Computed values

one adsorbed V atom on an Ru(0001) substrate by r2SCAN+rVV10 (remark: the program warned about an electronic state) => hcp−fcc hollow-site energy difference -0.451 eV
Rh adatom on a pseudomorphic monolayer of Co on Rh(111) by PBEsol (remark: a lower site may have been missed; the added element's arrangement is assumed) => hcp−fcc hollow-site energy difference -0.194 eV
single adsorbed aluminum atom on (111)-oriented gold strained 3% in biaxial tension by r2SCAN+rVV10 => hcp−fcc hollow-site energy difference 0.008 eV